First-principles data

Within r²SCAN, a (001)-oriented surface of monoclinic LaIn3Bi2 [C2/c] (slab thickness = 18.4 Å) is found to have a γ_surf of 0.30 J/m^2.
Within HSE06, a (001)-oriented surface of orthorhombic Ba2SnBi2 [Immm] (slab thickness = 10.2 Å) (remark: doubtful: it includes the strain energy of another functional's geometry) is found to have a γ_surf of 0.66 J/m^2.